First-principles data

Crystal  System  Method  Remark  Shortest bond length Ni-Si [Å]  Longest bond length Ni-Si [Å]  Bond length Ni-F (to the adsorbate) [Å]
bare, unpassivated NiSi(010) (space group No. 62, Pnma setting, b shortest)  surface Ni atom (bonded to 4 Si, and to F of the adsorbate; 0.1 Å above the adsorbate-free surface's top heavy atom) beside intact adsorbed MoF6, surface coverage 0.89 nm⁻²  r2SCAN+rVV10  the thin slab distorts; the surface is metastable, as it has a lower form; partly dissociated, with a bond stretched by over 18%; at best metastable, as a reacted form is lower  2.23  2.37  2.13